When the (11-20) surface plane of rhombohedral PbSnSSe (R3m) (6.3 Å slab) is calculated with rVV10, the electron affinity is 4.1 eV.